Computed values

- a-Hf₂₁.₄La₁₄.₃O₆₄.₃: r2SCAN with HSE06's shift (remark: a learned potential made the glass) calculated Tauc gap 5.45 eV, real part of the refractive index at 633 nm 2.073
- a-La₂₁.₉Ti₇.₆Mg₆.₈Y₃.₆O₆₀.₂: r2SCAN+rVV10 (remark: a learned potential made the glass) mass density 5.454 g cm⁻³, Young's modulus E 91.2 GPa, average cation coordination number 6.07, average bond length d_avg 2.307 Å, formation energy per atom -3.55 eV/atom
- a-Si₂₁.₇La₈.₂Al₅.₇O₆₄.₃: r2SCAN (remark: a learned potential made the glass) formation energy per atom -3.149 eV/atom
- amorphous Sn13Te82Se5: r2SCAN with HSE06's shift (remark: a learned potential made the glass) real part of the refractive index at 1550 nm 5.071
- amorphous Hf48Sc36La16 oxide: r2SCAN (remark: a learned potential made the glass) static dielectric constant 23.8
- amorphous germanium-sulfur (43 at.% Ge and 57 at.% S): r2SCAN+rVV10 (remark: a learned potential made the glass) mass density 3.316 g cm⁻³, Young's modulus E 30.4 GPa, mean coordination number (MCN) 2.83, average bond length d_avg 2.291 Å, formation energy per atom -0.218 eV/atom
- nickel-cobalt-boron-phosphorus amorphous alloy (65 at.% Ni, 8 at.% Co, 6 at.% B and 21 at.% P): r2SCAN (remark: a learned potential made the glass) mass density 7.846 g cm⁻³, mean coordination number (MCN) 11.4, average bond length d_avg 2.425 Å, formation energy per atom -0.287 eV/atom
- a-In₁₆.₆Sn₁₁.₂Si₆.₁Ge₂.₂O₆₃.₉: r2SCAN+rVV10 (remark: a learned potential made the glass) mass density 5.851 g cm⁻³, Young's modulus E 99.6 GPa, average cation coordination number 5.37, average bond length d_avg 2.040 Å, formation energy per atom -1.97 eV/atom
- amorphous silicon-arsenic-selenium (12 at.% Si, 29 at.% As and 59 at.% Se): r2SCAN with HSE06's shift (remark: a learned potential made the glass; this method failed a lab check: Tauc gap, between like materials) calculated Tauc gap 1.84 eV
- a-SiC₀.₁₀₆N₁.₀₂₁ (2.878 g/cm3): r2SCAN+rVV10 (remark: a learned potential made the glass) Young's modulus E 249 GPa, average bond length d_avg 1.813 Å, formation energy per atom -0.831 eV/atom, calculated pressure -6.0 GPa
- amorphous Ge8Se61S31: r2SCAN (remark: a learned potential made the glass) static dielectric constant 7.02
- amorphous Sn78In17Si5 oxide: r2SCAN (remark: a learned potential made the glass) static dielectric constant 14.0
- a-Si₂₃Ca₁₁.₁Zr₅.₆O₄₄.₇N₁₅.₇: r2SCAN (remark: a learned potential made the glass) static dielectric constant 10.0
- a-Hf₂₄.₁Zr₉.₆La₄.₆O₃₆.₄N₂₅.₃: r2SCAN with HSE06's shift (remark: a learned potential made the glass) calculated Tauc gap 3.32 eV, real part of the refractive index at 633 nm 2.429
- a-Si₂₀B₆Al₄.₉Ti₄.₂O₆₄.₉: r2SCAN+rVV10 (remark: a learned potential made the glass) mass density 2.331 g cm⁻³, Young's modulus E 60.9 GPa, average cation coordination number 3.90, average bond length d_avg 1.633 Å, formation energy per atom -2.94 eV/atom
- a-Sb₃Te₂: r2SCAN+rVV10 (remark: a learned potential made the glass) mass density 6.004 g cm⁻³, Young's modulus E 24.0 GPa, mean coordination number (MCN) 2.79, average bond length d_avg 2.904 Å, formation energy per atom 0.0497 eV/atom
- amorphous In63Ge18Zn14Sn5 oxide: r2SCAN+rVV10 (remark: a learned potential made the glass) mass density 6.306 g cm⁻³, Young's modulus E 106 GPa, average cation coordination number 5.30, average bond length d_avg 2.084 Å, formation energy per atom -1.76 eV/atom
- amorphous silver-silicon-selenium (6 at.% Ag, 25 at.% Si and 69 at.% Se): r2SCAN (remark: a learned potential made the glass) static dielectric constant 10.3
- a-Zn₂₃.₅Sn₁₀.₂Ga₉O₅₇.₄: r2SCAN with HSE06's shift (remark: a learned potential made the glass) real part of the refractive index at 633 nm 2.022
- amorphous Hf51Al23Sc18Zr8 oxynitride with 43% N: r2SCAN (remark: a learned potential made the glass) static dielectric constant 21.8
- a-Zn₂₇.₃Ga₁₈.₂O₅₄.₅: r2SCAN+rVV10 (remark: a learned potential made the glass) mass density 5.311 g cm⁻³, Young's modulus E 94.6 GPa, average cation coordination number 4.29, average bond length d_avg 1.941 Å, formation energy per atom -1.75 eV/atom
- amorphous silicon-tellurium-selenium (23 at.% Si, 51 at.% Te and 26 at.% Se): r2SCAN with HSE06's shift (remark: a learned potential made the glass; this method failed a lab check: Tauc gap, between like materials) calculated Tauc gap 1.17 eV
- a-Si₀.₈₅N₀.₁₅:H (20 at.% H, 2.154 g/cm3): r2SCAN+rVV10 (remark: a learned potential made the glass) Young's modulus E 93.4 GPa, mean coordination number (MCN) 3.84, average bond length d_avg 2.212 Å, formation energy per atom -0.0276 eV/atom, calculated pressure 0.12 GPa
- amorphous Fe68P23Co9: r2SCAN (remark: a learned potential made the glass) mass density 7.171 g cm⁻³, mean coordination number (MCN) 12.2, average bond length d_avg 2.551 Å, formation energy per atom -0.143 eV/atom